wurtzite gallium(III) nitride, Sn dopant on a Ga site complexed with a missing Ga atom, charge -1, spin 1/2, about C1 symmetry, nucleus: Ga with 4 N at 1.92 to 1.96 Å, 1.92 Å from the atom with the most spin, the higher in isotropic coupling's size of 2 such by PBEsol on HSE06 geometries (remark: the isotropic part lacks core polarization) => A$_{iso}$(⁶⁹Ga) -80.6 MHz, dipolar hyperfine coupling T(⁶⁹Ga) (A∥ = A$_{iso}$ + 2T) 1.18 MHz
beta-gallia, Cr dopant on a Ga site, charge +1, spin 1, on the Ga site with 6 O at a mean 2.00 Å, about Cs symmetry, nucleus: Ga with 6 O at 1.93 to 2.12 Å, 3.14 Å from the atom with the most spin, mean of 2 alike by PBEsol on HSE06 geometries (remark: the isotropic part lacks core polarization) => A$_{iso}$(⁶⁹Ga) 21.1 MHz, dipolar hyperfine coupling T(⁶⁹Ga) (A∥ = A$_{iso}$ + 2T) 1.01 MHz